Calculated properties

## Ge2N2O (Cmc2_1)
DFT-PBEsol results
ΔH_f: -0.65 eV/atom

## Ir2NiCu2Al5 (Amm2)
DFT-PBEsol results
ΔH_f: -0.59 eV/atom

## V3Mo (Cmcm)
DFT-HSE06 results
remark: doubtful: it includes the strain energy of another functional's geometry
ΔH_f: -0.08 eV/atom

## CsRb3Br4F4 (Amm2)
DFT-HSE06 results
ΔH_f: -1.87 eV/atom